formula  symmetry  functional  cell volume per atom [Å3/atom]
YIn2S4  R-3m  r²SCAN+rVV10  26.1
Mg3CdTe4  P-43m  r²SCAN+rVV10  33.7